Calculated properties

[LAK with a full core hole on r2SCAN geometries] glassy InGaZnO4, O atom (of a hydroxyl; neighbours Ga at 1.90 Å (which has 4 O), In at 2.17 Å (5 O); H at 0.981 Å; 0.98 Å from the defect) at interstitial H (charge +1; as a hydroxyl; nearest metals Ga at 2.5 Å, Ga at 2.6 Å, In at 2.6 Å, Ga at 2.9 Å and Zn at 3.1 Å) (remark: such values missed their lab check; a learned potential made the glass): O K-edge absorption onset shift relative to the same atom without the defect = 2.87 eV, shift in the center of gravity of the O K-edge absorption relative to the same atom without the defect = 1.08 eV